bare Ru(0001), bis(ethylcyclopentadienyl)ruthenium adsorbed on a full inhibitor layer of pyridine (bound by pyridine → pyridine*; 2.5 per nm²), 1.57 nm² cell, gas at 10 Pa by transition-state theory on rev-vdW-DF2//r2SCAN+rVV10 (remark: not checked against measurements; with estimated vibrations) => log10 θ_eq of the intact molecule at 250 °C, neglecting reactions -7.5
Si₀.₅Ge₀.₅(100)-p(2×2) (bare surface, buckled dimers), SiCl4 adsorbed, 1.22 nm² cell, gas at 10 Pa by transition-state theory on HSE06-D3(BJ)//r2SCAN+rVV10 (remark: not checked against measurements; one random arrangement of the alloy) => log10 θ_eq of the intact molecule at 250 °C, neglecting reactions -6.1